DFT results

With DFT (PBEsol), we obtain for interstitial O in MnP-type NiSi (Pnma) (in the lowest form on its migration path) (remark: a rival form or path lies close; not checked against measurements) a V_rel of 10.1 Å³.

With hybrid DFT (HSE06), we obtain for the B-F pair (B_C–F_i) in 4H-silicon carbide (in its lowest form at each charge) (remark: not checked against measurements) a V_rel (q = +1, EF = VBM) of 13.5 Å³, a V_rel (q = +1, EF = CBM) of 13.9 Å³, a ∂E^f/∂ε_biax, (001) plane, tensile ε > 0, q = +1, EF = VBM of -232 meV/%, a strain derivative of the defect formation energy for uniaxial stress along [100] (tensile strain positive), charge state +1, EF at the VBM, minimum over defect orientations of -127 meV/% and a maximum strain derivative of the defect formation energy over orientations, uniaxial tension along [100], charge state +1, Fermi level at the VBM of -74 meV/%.